DFT results

At the r2SCAN+rVV10//rev-vdW-DF2 level, the elementary step CH<sub>2</sub>C(CH)O* + * → CH<sub>2</sub>C(C)O* + H* on Ru(0001) (remark: the same calculation in rev-vdW-DF2 missed its lab check) shows a transition-state energy relative to the adsorbed reactant of 0.36 eV. According to HSE06//r2SCAN+rVV10, (-111) surface of hydroxylated monoclinic ZrO<sub>2</sub>, 4.5 bridging OH groups per nm², following adsorption of 3.0 HF per nm² (1.33 nm^2 surface supercell) (remark: a rebuilt layer, which a real surface needn't reach) has a vacuum level offset between the modified and unmodified surfaces (modified minus unmodified), referenced to the bulk-like region of the slab of 0.62 eV. At the rev-vdW-DF2 level, the reaction Al(hfac)(CH3)* → Al(hfac)* + CH3* on Rh(111) (hfac: hexafluoroacetylacetonate) (remark: this method puts whole depositions too far uphill) shows a reaction energy for separately adsorbed reactants and products of 0.48 eV. According to r2SCAN+rVV10, the reaction HF(g) → HF(surface, split or whole) on surface formed by adsorbing HF on bare InP(110) at an areal density of 6.1 nm⁻² (1.47 nm^2 surface supercell) (remark: this method missed its lab check on metals) has a mean differential reaction energy over the range from zero to this coverage of -1.08 eV and a ΔE<sub>r</sub> averaged over the coverage interval starting at 4.1 nm⁻² and ending at this coverage of -0.82 eV. According to scalar-relativistic LDA, a pair of neutral B and I atoms in vacuum (lowest unrestricted SCF solution located) (remark: unlike r2SCAN's) has a N↑ − N↓ at 1 Å separation of 0.00. According to transition-state theory on optB88-vdW//r2SCAN+rVV10 (no better than guessing on published processes), the initial uptake of bis(ethylcyclopentadienyl)ruthenium after the inhibitor aniline (100 Pa; a layer with a one-molecule gap in each cell wherever it stays) on bare Ru(0001) versus AlN(0001), with NH2 on three in four of the top Al atoms and NH3 on the rest (precursor at 10 Pa) (remark: r2SCAN+rVV10 missed its lab check on sticking probabilities; first steps on ideal surfaces, not a film's selectivity; this approach missed its lab check on selectivity; uptake on AlN may be too low; uptake on Ru(0001) may be too high) has a log10 of the uptake rate ratio of Ru(0001) to AlN at 150 °C of 32.4, a log10 of the uptake rate ratio of Ru(0001) to AlN at 250 °C of 27.1 and a log10 of the uptake rate ratio of Ru(0001) to AlN at 350 °C of 23.4. According to rev-vdW-DF2, the decomposition of adsorbed MoO(OH) to adsorbed MoO and OH over the Mo/N-terminated (001) surface of β-Mo<sub>2</sub>N (remark: this method missed its lab check) has a transition-state energy relative to the adsorbed reactant of 1.45 eV. According to rev-vdW-DF2 on r2SCAN+rVV10 geometries, one triplet O2 molecule in amorphous phase of Si<sub>4</sub>O<sub>5</sub>N<sub>2</sub> (bottleneck in one amorphous cell, ringed by 6 Si, 1 N and 5 O atoms, centred 2.01 Å from the closest atom of the unperturbed matrix, shortest contact d(O–O) = 2.48 Å) (remark: not checked against measurements; a learned potential made the glass; the search can miss sites where the gas takes an electron or reacts) has a permeation barrier (highest point on the lowest-barrier path through the glass, relative to the free gas) of 1.31 eV and a diffusion barrier (highest point on the lowest-barrier path through the glass, relative to the lowest-energy site) of 1.56 eV. At the hybrid DFT (HSE06) level, Mg-Hf co-doped wurtzite Al<sub>0.67</sub>Sc<sub>0.33</sub>N with 2.08% Mg and 2.08% Hf on the cation sites (σ = 0, single SQS configuration, Al<sub>30</sub>Sc<sub>16</sub>HfMgN<sub>48</sub>) (remark: the same calculation in r2SCAN+rVV10 missed its lab check) shows an ε<sub>∞</sub> perpendicular to c of 4.78 and a high-frequency relative permittivity ε<sub>∞</sub> along c of 5.02. According to RPBE//rev-vdW-DF2, BH<sub>2</sub>N(C(CH<sub>3</sub>)(NCH<sub>3</sub>))(CH<sub>3</sub>)(ad) on the nickel (111) crystal face (remark: the same calculation in rev-vdW-DF2 missed its lab check) has an adsorption energy ΔE<sub>ads</sub> (exothermic negative) of -0.52 eV and a ΔE<sub>f</sub> [BH<sub>3</sub>(g)/NH<sub>3</sub>(g)/CH<sub>4</sub>(g)/H<sub>2</sub>(g) reference] of 3.53 eV. At the PBE0-D3(BJ)//ωB97X-D3(BJ) level, the reaction of CuCl with CH<sub>3</sub>OH to form Cu(CH<sub>3</sub>O) and HCl in the gas phase (remark: the same calculation in ωB97M-V missed its lab check on transition metals' reaction enthalpies) shows a Δ<sub>r</sub>H(298 K) of 130.6 kJ mol⁻¹. At the optB88-vdW//rev-vdW-DF2 level, the reaction AlH(CH3)2Cl* → Al(CH3)2Cl* + H* on Al/Sc-terminated Al3Sc(111) (remark: this method puts whole depositions too far uphill) shows a reaction energy for separately adsorbed reactants and products of -0.20 eV. According to DFT (r2SCAN), interstitial S in zinc-blende SiGe [F-43m] (an ordered alloy, in the lowest form on its migration path) (remark: a rival form or path lies close; not checked against measurements) has a V<sub>rel</sub> (q = 0) of 21.8 Å3. According to r2SCAN with semicore states, the 60 Zn atoms in In-Zn-O in the amorphous phase (In:Zn at. ratio 1:5) (undefected host, quenched structure no. 1) (remark: such values missed their lab check; a learned potential made the glass) has an absolute zinc-67 quadrupolar coupling C_Q averaged over all zinc atoms of 20.9 MHz, a mean absolute ⁶⁷Zn quadrupolar coupling constant C_Q over the 53 sites coordinated by 4 O atoms of 21.3 MHz and a mean absolute ⁶⁷Zn quadrupolar coupling constant C_Q over the 7 sites coordinated by 5 O atoms of 17.9 MHz. At the DFT (r2SCAN) level, an In atom (bonded to 5 O; 3.28 Å from the defect) at an O vacancy (charge +2; the missing O was bonded to 3 In; nearest metals In at 2.1 Å, In at 2.2 Å, In at 2.3 Å, In at 3.2 Å and In at 3.3 Å) in amorphous mixed oxide of indium, gallium and zinc in the atomic proportions 3:1:1 (remark: not checked against measurements; a learned potential made the glass; without the cell's charged background, about 0.2 eV higher per unit of positive charge; with the core hole its sign may differ) shows an In 1s XPS binding energy shift (initial-state approximation) referenced to the mean of all In sites in the defect-free film of -0.07 eV and an In 1s binding energy shift without final-state effects, relative to the same atom in the absence of the defect of 0.15 eV. At the PBE0-D3(BJ)//ωB97X-D3(BJ) level, the electron-impact fragmentation of SnI<sub>3</sub> gas into a rearranged SnI<sub>2</sub>⁺ cation and the atomic anion I⁻ (remark: not checked against measurements) shows a thermodynamic threshold energy at 0 K of 6.81 eV.